Calculated properties

Calculations on a (11-20) film of PdAu (about 7 Å thick ({110} on the underlying cubic axes), with Ni for the outermost Pd) with PBEsol yield an electronic DOS in a window of about ±0.2 eV centered on the Fermi energy of 0.935 states/eV per atom, a near-EF spin polarization of -58.25 % and a largest local spin magnetic moment μ_spin of 0.837 μB.
With PBE, we obtain for ordered Sn0.5Ge0.5(100) [Fmmm] (8.2 Å film) (remark: doubtful) an electronic DOS in a window of about ±0.2 eV centered on the Fermi energy of 0.521 states/eV per atom.
With PBE, we obtain for Mn1 P2 Ru1 [Pmc21] an electronic DOS in a window of about ±0.2 eV centered on the Fermi energy of 0.550 states/eV per atom, a near-EF spin polarization of -23.53 % and a largest local spin magnetic moment μ_spin of 0.308 μB.
Calculations on a sheet of ZrSnSe4 [P2/m] (2 layers) with PBEsol yield an electronic DOS in a window of about ±0.2 eV centered on the Fermi energy of 0.227 states/eV per atom.
With PBE, we obtain for Nb [Im-3m] an electronic DOS in a window of about ±0.2 eV centered on the Fermi energy of 1.547 states/eV per atom and an average band velocity magnitude at EF of 5.512 10⁵ m/s.
With PW91, we obtain for Fe1 Ni3(100) [I4/mmm] (3.5 Å film) an electronic DOS in a window of about ±0.2 eV centered on the Fermi energy of 1.169 states/eV per atom, a near-EF spin polarization of -67.32 % and a largest local spin magnetic moment μ_spin of 3.030 μB.
Calculations on the (100) surface of SrPd2As2 [I4/mmm] (8.9 Å film) with PBE+rVV10L yield an electronic DOS in a window of about ±0.2 eV centered on the Fermi energy of 0.423 states/eV per atom.
With r2SCAN, we obtain for an atomically thin sheet of Se4 Sn1 Ti1 [P2/m] (2 layers) an electronic DOS in a window of about ±0.2 eV centered on the Fermi energy of 0.225 states/eV per atom.
Calculations on PtCu3 [Pm-3m] with PBE yield an electronic DOS in a window of about ±0.2 eV centered on the Fermi energy of 0.427 states/eV per atom.
With PBEsol, we obtain for a (10-10) film of WN (about 8 Å thick) an electronic DOS in a window of about ±0.2 eV centered on the Fermi energy of 0.515 states/eV per atom.
With vdW-DF-C09, we obtain for 2H-niobium disulfide [P63/mmc] an electronic DOS in a window of about ±0.2 eV centered on the Fermi energy of 0.875 states/eV per atom.
With PBE, we obtain for Mn1 Si1 Y1 [P4/nmm] an electronic DOS in a window of about ±0.2 eV centered on the Fermi energy of 0.742 states/eV per atom, a near-EF spin polarization of -42.16 % and a largest local spin magnetic moment μ_spin of 2.100 μB.
With rVV10, we obtain for the (100) surface of FeB-type TiSi [Pnma] (12.9 Å film) an electronic DOS in a window of about ±0.2 eV centered on the Fermi energy of 0.555 states/eV per atom.
With PBE, we obtain for C6 Nb1 Ta2 Ti3(100) [C2/m] (4.7 Å film) an electronic DOS in a window of about ±0.2 eV centered on the Fermi energy of 0.486 states/eV per atom.
With r2SCAN+rVV10, we obtain for NiAs-type chromium antimonide(10-10) (3.4 Å film) an electronic DOS in a window of about ±0.2 eV centered on the Fermi energy of 0.931 states/eV per atom, a near-EF spin polarization of 8.65 % and a largest local spin magnetic moment μ_spin of 3.538 μB.
Calculations on a (111) slab of nickel diarsenide (NiAs2) (about 10 Å thick, with P for the outermost As) with PBEsol yield an electronic DOS in a window of about ±0.2 eV centered on the Fermi energy of 0.387 states/eV per atom.